Computed values

PET-OMat-S (machine-learned potential) predicts that Ba8GeP2Pb (P4/mmm, no. 123) ((1,1) superlattice) has an elastic stiffness constant C44 of 3.51 GPa, a Poisson's ratio (Hill) of 0.354, a vL (polycrystal) of 2.633 km/s, a vt (polycrystal) of 1.253 km/s and an elastic Debye temperature θD of 119.8 K.